CH$_{3}$CH$_{2}$CH$_{2}$CH* dissociation to CH$_{3}$CH$_{2}$CH$_{2}$C* + H* on the RhAl(110) surface exposing both Al and Rh; harmonic transition-state theory on optB88-vdW//rev-vdW-DF2 (remark: the same calculation in rev-vdW-DF2 missed its lab check on barriers); log10 k$_{fwd}$ (s⁻¹) at 200 °C: 8.1; log10 k$_{fwd}$ (s⁻¹) at 300 °C: 9.0; log10 k$_{fwd}$ (s⁻¹) at 400 °C: 9.7; log10 of the reverse rate constant in s⁻¹ at 300 °C, per site at unit coverages: 6.7